orthorhombic LaYO<sub>3</sub>(100) on a bixbyite Lu<sub>2</sub>O<sub>3</sub>(110) substrate by r²SCAN+rVV10 -> ideal work of separation (W<sub>sep</sub>) 1.58 J/m², shortest interatomic distance across the interface 2.05 Å, interface dipole barrier 0.64 eV
4H-SiC with an a-Al<sub>0.5</sub>B<sub>0.5</sub>O<sub>0.91</sub>N<sub>0.39</sub> overlayer by r²SCAN with hybrid band edges (remark: a learned potential made the glass; this method failed a lab check: barrier for electrons) -> electron injection barrier 1.382 eV